DFT results

Formula; Symmetry; System; Method; Remark; Transition level above valence band (+1/0) [eV]; Transition level below conduction band (+1/0) [eV]
magnesium telluromolybdate; #18; Al replacing Mg (AlMg); DD-RSH-CAM; further charges may be stable; 4.15; 1.09